{"formula": "a bilayer of α-In2Se3-type Ga2Te3 (fourfold side down) on α-In2Se3-type Ga2Te3 (fourfold side up) in AcBbA AbBcA stacking", "case": "sites lettered from the bottom, anions in capitals", "xc": "HSE06-D3(BJ) on r2SCAN+rVV10 geometries", "remark": "not checked against measurements; a layer's own planes slip at some shifts, so it may keep its form only by symmetry; sensitive to the layer spacing, which this method didn't relax", "energy relative to AcBbA BcCaB stacking [meV per unit cell]": 157.42}